lone Ta atom adsorbed on Ni(111) with both in-plane lattice constants expanded by 1.5%
functional: RPBE
dTS(ad–Ni), shortest, lowest-barrier hop: 2.24 angstrom
height above the topmost atom of the clean surface at the saddle point of the lowest-barrier hop: 1.65 angstrom
q_Bader at the saddle point of the easiest hop: 0.81 e
absolute value of the Hirshfeld-projected spin moment on the adatom, easiest-hop TS: 0.28 μ_B